Simulation summary

monoclinic HfO2 (P21/c), Si on Hf's site next to interstitial N, charge +2, spin 1/2, about C1 symmetry, nucleus: Hf with 7 O at 1.99 to 2.26 Å, 3.2 Å from the atom with the most spin; DD-PBE0 on HSE06 geometries; local spin population from Voronoi analysis: 0.003 electrons